{"compound": "rhombohedral LiRhO2 (10-14)/cubic lead sulfide (100)", "method": "r2SCAN+rVV10 with HSE06 band edges", "VBO (LiRhO2 relative to PbS) [eV]": -0.521, "CBO (LiRhO2 relative to PbS) [eV]": 2.42}
{"compound": "cubic indium arsenide (110)/cubic carbon (110), lattice match 2", "method": "r2SCAN+rVV10 with HSE06 band edges", "VBO (InAs relative to C) [eV]": 0.0735, "CBO (InAs relative to C) [eV]": -4.94}
{"compound": "cubic sodium bromide (110)/tetragonal copper indium diselenide (110)", "method": "r2SCAN+rVV10 with HSE06 band edges", "VBO (NaBr relative to CuInSe2) [eV]": -2.46, "CBO (NaBr relative to CuInSe2) [eV]": 2.14}
{"compound": "monoclinic yttrium orthosilicate (11-1)/trigonal SrMg2Sb2 (0001)", "method": "r2SCAN+rVV10 with HSE06 band edges", "VBO (Y2SiO5 relative to SrMg2Sb2) [eV]": -4.03, "CBO (Y2SiO5 relative to SrMg2Sb2) [eV]": 1.24}
{"compound": "half-Heusler VFeSb (100)/rock-salt nickel oxide (100)", "method": "r2SCAN+rVV10 with HSE06 band edges", "VBO (VFeSb relative to NiO) [eV]": 1.18, "CBO (VFeSb relative to NiO) [eV]": -2.00}
{"compound": "orthorhombic Sr2PdO3 (001)/cubic lanthanum hafnate (110)", "method": "r2SCAN+rVV10 with HSE06 band edges", "VBO (Sr2PdO3 relative to La2Hf2O7) [eV]": 1.82, "CBO (Sr2PdO3 relative to La2Hf2O7) [eV]": -2.06}
{"compound": "cubic sodium bromide (110)/orthorhombic RbO (001)", "method": "r2SCAN+rVV10 with HSE06 band edges", "VBO (NaBr relative to RbO) [eV]": -4.09, "CBO (NaBr relative to RbO) [eV]": -2.25}
{"compound": "cubic strontium selenide (100)/monoclinic bismuth diselenide (100)", "method": "r2SCAN+rVV10 with HSE06 band edges", "VBO (SrSe relative to BiSe2) [eV]": -0.227, "CBO (SrSe relative to BiSe2) [eV]": 1.77}